Simulation summary

According to r²SCAN with HSE06 band edges, a vanadium-for-lanthanum substitution in La4Si2O7S3 in No. 141 (16h position, fractional coordinates 0, 0.01, 0.34) (remark: further charges may be stable) has a (2+/+) double donor level above the valence band of 0.09 eV.
According to MS2, chalcopyrite AgInSe2 in I-42d has a calculated E_g (direct) of 0.22 eV. Experimentally, it has a band gap of 1.2 eV (chalcopyrite, direct).